Within r2SCAN on HSE06 geometries, substitutional S paired with substitutional Bi (S_Si–Bi_Si) in silicon (charge 0, spin 1/2, about Cs symmetry, nucleus: Si with 1 S at 2.33 Å and 3 Si at 2.33 to 2.35 Å, with the most spin, mean of 2 alike) (remark: probably depends on the cell's size) is found to have a spin-up minus spin-down electron count in the atom's Voronoi cell of 0.105 electrons.
Within DD-PBE0 on HSE06 geometries, Ba on Hf's site next to interstitial Li in monoclinic HfO2 [P21/c] (charge 0, spin 1/2, about C1 symmetry, nucleus: Hf with 7 O at 2.00 to 2.35 Å, 2.13 Å from the atom with the most spin) (remark: this charge is never the stable one) is found to have a spin-up minus spin-down electron count in the atom's Voronoi cell of -0.003 electrons.
Within r2SCAN on HSE06 geometries, La on Hf's site next to W on Hf's site in HfZrO4 [Pc] (polar orthorhombic phase, Hf and Zr in alternate (001) planes, charge -1, spin 1, about C1 symmetry, nucleus: La with 8 O at 2.23 to 2.92 Å, part of the defect, 3.68 Å from the atom with the most spin) is found to have a spin-up minus spin-down electron count in the atom's Voronoi cell of 0.005 electrons.
Within hybrid DFT (HSE06), vanadium on the Si site in 4H-silicon carbide (4H polytype, charge 0, spin 1/2, on the quasi-cubic site of Si, about Cs symmetry, nucleus: V with 4 C at 1.95 to 1.99 Å, part of the defect and with the most spin) is found to have a spin-up minus spin-down electron count in the atom's Voronoi cell of 1.018 electrons, a l = 0 projected spin population in the atom's PAW sphere of 0.009 electrons and a d-orbital spin population in the atom's PAW sphere of 0.993 electrons.